Computed values

1. the reaction HCOOH* → HCO* + OH* on Ru(0001) precovered with 1.3 chd per nm², 1.59 nm² cell, chd: 1,3-cyclohexadiene: optB88-vdW//rev-vdW-DF2 (remark: the same calculation in rev-vdW-DF2 missed its lab check on clean surfaces' barriers; the search may have missed a lower arrangement of the layer; the clean surface's cell may differ in width) transition-state destabilization relative to the clean surface, both energies referenced to the gas (positive = less stable) -0.08 eV
2. reaction Ir(hfac)(CO)2* → Ir(CO)2* + hfac* on Ir(211) precovered with 7.7 NH per nm², 1.82 nm² cell, hfac: hexafluoroacetylacetonate: r²SCAN+rVV10//rev-vdW-DF2 (remark: the same calculation in rev-vdW-DF2 missed its lab check on clean surfaces' barriers; the barrier may be far too high, as the path may not begin at the reactant's lowest pose; DFT didn't follow the whole path; it binds differently on the clean surface) transition-state destabilization relative to the clean surface, both energies referenced to the gas (positive = less stable) 3.40 eV